Within r2SCAN+rVV10, the reaction HfH* + F* + H2(g) → HfH2* + HF(g) at a top Hf atom (originally bonded to 6 F; already out on the surface, 6.3 Å from its lattice site) on fluorinated m-HfO$_{2}$($\bar{1}$11) with 18.3 F/nm² (rebuilt surface structure, A$_{cell}$ = 1.31 nm²) (remark: not checked against measurements; includes a rearrangement of the surface; the surface has many rebuilt forms, and lower ones may exist; the surface is metastable, as it has a lower form) is found to have a reaction energy ΔE for taking up the ligand of 1.98 eV.
Within RPBE//r2SCAN+rVV10, the reaction HfCl3* + F* + SiCl4(g) → HfCl4* + SiFCl3(g) at a top Hf atom (originally bonded to 6 F) on HfF4(-111) (1.78 nm² cell) (remark: not checked against measurements; a state may be metastable) is found to have a reaction energy ΔE for taking up the ligand of 0.48 eV.
Within ωB97M-V//r2SCAN+rVV10, the reaction Ga* + F* + Si(CH3)3(OCH3)(g) → Ga(OCH3)* + SiF(CH3)3(g) at a top Ga atom (originally bonded to 6 F) on GaF3(01-12) at its sixfold site (2.01 nm² cell) (remark: not checked against measurements; a state may be metastable) is found to have a reaction energy ΔE for taking up the ligand of -0.80 eV.
The reaction Y(SCH3)* + CH3SH(g) → Y(SCH3)2* + H* (on O) at a top Y atom (originally bonded to 5 O) on Y$_{2}$O$_{3}$ (bixbyite), (111) surface, no adsorbates (in-plane supercell area: 1.94 nm2) was studied in ωB97M-V//r2SCAN+rVV10 (remark: not checked against measurements; a state may be metastable), where its reaction energy ΔE for taking up the ligand equals -1.24 eV.